Q: What does LC-ωPBE + transition-state theory with a kT/h prefactor give for a Si dangling bond back-bonded to three Si atoms near the HfO<sub>2</sub>/Si(001) interface (0.7 Å into the Si from interface 2, the lower (001) face of Si against HfO2, total charge 0, reaction: Si• + H2O → Si-OH + H) (remark: one path at one site in one model; the molecule starts bonded to another atom; the released atom ends up bonded, not free; an end point may not be fully relaxed; more than one step, with one saddle converged; not checked against measurements)?
A: The log10 k<sub>f</sub> (k<sub>f</sub> in s⁻¹, ZPE-corrected) at 125 °C is 8.4 and the log10 k<sub>f</sub> (k<sub>f</sub> in s⁻¹, ZPE-corrected) at 400 °C is 10.5.

Q: What does RPBE//r²SCAN+rVV10 give for the reaction Hf(CH3)* + 3 Cl* → Hf vacancy + HfCl3(CH3)(g) at a top Hf atom (originally bonded to 4 O and 3 Cl) on chlorinated monoclinic HfO2(-111), with 9.2 Cl per nm² (1.31 nm² cell) (remark: not checked against measurements; includes the strain of a crowded layer; may include a rearrangement of the surface)?
A: The etch product desorption energy is -0.41 eV.

Task: estimate the LAK on r²SCAN geometries result for an O atom (bonded to 1 In and 2 Ga; 3.76 Å from the defect) at interstitial H (charge +1; as a hydroxyl; nearest metals Ga at 2.4 Å, In at 2.5 Å, Zn at 2.8 Å, Ga at 2.9 Å and In at 3.4 Å) in amorphous oxide with a metal composition of In:Ga:Zn = 2:2:1 (remark: such values missed their lab check; a learned potential made the glass).
Answer: ¹⁷O NMR quadrupolar coupling parameter C_Q 6.29 MHz

Task: estimate the LAK on r²SCAN geometries result for an O atom (bonded to 3 In and 1 Zn; 3.30 Å from the defect) at interstitial H (charge -1; as a hydroxyl; nearest metals In at 2.5 Å, Zn at 2.6 Å, In at 2.7 Å, In at 2.9 Å and In at 2.9 Å) in amorphous indium-zinc oxide (2:1 In:Zn) (remark: such values missed their lab check; a learned potential made the glass; it may ionize in a larger cell; metals trap two of the electrons, and in HSE06 such forms are almost never as stable as charge +1; includes a lasting rearrangement of the glass).
Answer: ¹⁷O NMR quadrupolar coupling parameter C_Q 2.20 MHz

Task: estimate the RPBE//r²SCAN+rVV10 result for the reaction SiH3CH3(g) → SiH2CH3* + H* (dissociative adsorption) at two bonded surface atoms (bare Ge and bare Ge) on otherwise hydrogen-terminated Si(110) surface (1.25 nm² surface cell) (remark: r2SCAN+rVV10 missed its lab check on barriers).
Answer: activation energy from the adsorbed state 0.79 eV, relative energy of the transition state (zero = separated reactants) 0.97 eV, E<sub>a</sub>,rev 1.85 eV and energetic span δE, max(E<sub>j</sub> − E<sub>i</sub>) with state j after state i 0.97 eV

Task: estimate the rev-vdW-DF2//r²SCAN+rVV10 result for the reaction O-H* + RuO4 → O-RuO3(OH)* on methylated amorphous SiO<sub>2</sub> as a model for SiOCH, with 2.8 Si–CH<sub>3</sub> nm⁻² and 1.4 OH nm⁻² (1.45 nm² supercell) (remark: r2SCAN+rVV10 missed its lab check on barriers; a lower, reacted state exists; one patch of a glass that a learned potential made; the slab may have a lower form).
Answer: activation barrier from the adsorbed state 1.31 eV

Task: estimate the RPBE//rev-vdW-DF2 result for the reaction Si2H6* → SiH3SiH2* + H* on Co/Si-terminated CoSi2(110) (remark: it probably has a faster way to split; no saddle was found on the path; a reactant or product has no intact minimum; further bonds break past the saddle).
Answer: apparent barrier along the proposed path, referenced to the gas-phase reactant 0.14 eV

Q: What does r²SCAN with HSE06 band edges give for a substitutional Si impurity in germanium (growth conditions chosen to minimise the dopant's formation energy, chemical potentials of 0 eV (Si) and 0 eV (Ge) referenced to the elements) (remark: an unsure finite-size correction; not checked against measurements)?
A: The E<sub>form</sub> at the VBM (q = 0) is 0.04 eV and the defect formation energy at mid-gap is 0.04 eV.